Computed values

ZrIn8 (I4/mmm) by DFT (PBE) => E_form 0.02 eV atom⁻¹
Hf2ZrC2N (I4mm) by AM05 (remark: doubtful: it includes the strain energy of another functional's geometry) => E_form -1.29 eV atom⁻¹
MgZn5S6 (P3m1) by MACE-MPA-0+D3(BJ) (machine-learned potential) => E_form -0.97 eV atom⁻¹
ZnS (P6_3/mmc) by DFT-LDA => E_form -0.60 eV atom⁻¹ [experimental value: ZnS (cubic, F-43m): formation enthalpy -205.2 kJ/mol, or -1.063 eV/atom (298 K)]